amorphous Zr0.67Lu0.33O0.734N0.734 | r2SCAN+rVV10 (remark: a learned potential made the glass) | electronic dielectric constant 5.95 | static relative permittivity 25.3
amorphous Ge18Sb6Se76 | r2SCAN+rVV10 (remark: a learned potential made the glass) | electronic dielectric constant 7.09 | static relative permittivity 10.3
amorphous Sn79Ga21 oxide | r2SCAN+rVV10 (remark: a learned potential made the glass) | electronic dielectric constant 4.30 | static relative permittivity 15.3
amorphous Si34Ga20Te30Se16 | r2SCAN+rVV10 (remark: a learned potential made the glass) | electronic dielectric constant 10.1 | static relative permittivity 13.4
amorphous 67HfO2–20ZrO2–13SiO2 (mol%) | r2SCAN+rVV10 (remark: a learned potential made the glass) | electronic dielectric constant 4.18 | static relative permittivity 17.8
amorphous N40Si35H25 (2.062 g/cm3) | r2SCAN+rVV10 (remark: a learned potential made the glass) | electronic dielectric constant 3.35 | static relative permittivity 5.66
amorphous Ge50As17Se24Te9 | r2SCAN+rVV10 (remark: a learned potential made the glass) | electronic dielectric constant 15.8 | static relative permittivity 26.5
amorphous 50.4La2O3–17.6Al2O3–31.9HfO2 (mol%) | r2SCAN+rVV10 (remark: a learned potential made the glass) | electronic dielectric constant 4.01 | static relative permittivity 21.7
amorphous Ge40S34Se26 | r2SCAN+rVV10 (remark: a learned potential made the glass) | electronic dielectric constant 6.73 | static relative permittivity 12.0
amorphous 39.9B2O3–43.4MgO–16.8SiO2 (mol%) | r2SCAN+rVV10 (remark: a learned potential made the glass) | electronic dielectric constant 2.39 | static relative permittivity 5.44
amorphous 69.3HfO2–30.7Lu2O3 (mol%) | r2SCAN+rVV10 (remark: a learned potential made the glass) | electronic dielectric constant 4.10 | static relative permittivity 18.1
amorphous 64SiO2–36GeO2 (mol%) | r2SCAN+rVV10 (remark: a learned potential made the glass) | electronic dielectric constant 2.31 | static relative permittivity 4.40
amorphous Ba20Ti20O60 | r2SCAN+rVV10 (remark: a learned potential made the glass) | electronic dielectric constant 3.68 | static relative permittivity 15.7
amorphous As23S77 | r2SCAN+rVV10 (remark: a learned potential made the glass) | electronic dielectric constant 5.39 | static relative permittivity 6.69
amorphous 62Ga2O3-38In2O3 (mol%) | r2SCAN+rVV10 (remark: a learned potential made the glass) | electronic dielectric constant 3.92 | static relative permittivity 14.0
amorphous 54.3TiO2–23.4WO3–16SiO2–6.4Nb2O5 (mol%) | r2SCAN+rVV10 (remark: a learned potential made the glass) | electronic dielectric constant 4.33 | static relative permittivity 19.3
amorphous 86.4HfO2–10.8Al2O3–2.8Nb2O5 (mol%) | r2SCAN+rVV10 (remark: a learned potential made the glass) | electronic dielectric constant 4.19 | static relative permittivity 18.0
amorphous 66HfO2-34ZrO2 (mol%) | r2SCAN+rVV10 (remark: a learned potential made the glass) | electronic dielectric constant 4.45 | static relative permittivity 21.2
amorphous Al0.54Hf0.46O0.794N0.624 | r2SCAN+rVV10 (remark: a learned potential made the glass) | electronic dielectric constant 4.68 | static relative permittivity 17.6
amorphous 35.1In2O3–48.6SnO2–16.2GeO2 (mol%) | r2SCAN+rVV10 (remark: a learned potential made the glass) | electronic dielectric constant 4.29 | static relative permittivity 15.7
amorphous Si0.56B0.29Al0.15O1.083N0.464 | r2SCAN+rVV10 (remark: a learned potential made the glass; the cells have voids) | electronic dielectric constant 2.69 | static relative permittivity 5.44
amorphous 92Ta2O5–8Nb2O5 (mol%) | r2SCAN+rVV10 (remark: a learned potential made the glass) | electronic dielectric constant 4.24 | static relative permittivity 19.9
amorphous 72.6ZnO-27.4In2O3 (mol%) | r2SCAN+rVV10 (remark: a learned potential made the glass) | electronic dielectric constant 4.55 | static relative permittivity 15.3
amorphous 60ZrO2–34.7HfO2–5.3Nb2O5 (mol%) | r2SCAN+rVV10 (remark: a learned potential made the glass) | electronic dielectric constant 4.60 | static relative permittivity 22.2